formula & space group & theory & result \\
\hline
TcAgF6 & No. 148 & r2SCAN & c33 29.80 GPa; c44 13.04 GPa; Poisson's ratio (Hill) 0.335; speed of sound (longitudinal, polycrystalline) 2.559 km/s; transverse wave speed c_T in a polycrystalline solid 1.274 km/s; Θ_D (elastic) 174.8 K \\
TaAuAl & No. 129 & PBEsol & c33 238.4 GPa; c44 54.20 GPa; free-carrier plasma energy averaged over all directions 4.598 eV; basal-plane Drude plasma energy ħω_p 5.175 eV; c-axis Drude plasma frequency 3.142 eV; ρ_0λ averaged over transport directions 13.09 10⁻¹⁶ Ω m² \\